With r²SCAN, we obtain for ZrMn₂Ga₅ (I4/mmm) a second-order elastic constant C11 of 190 GPa, a second-order elastic constant C12 of 41.2 GPa, a second-order elastic constant C13 of 58.8 GPa, a second-order elastic constant C33 of 181 GPa, a second-order elastic constant C44 of 73.9 GPa and a second-order elastic constant C66 of 67.5 GPa.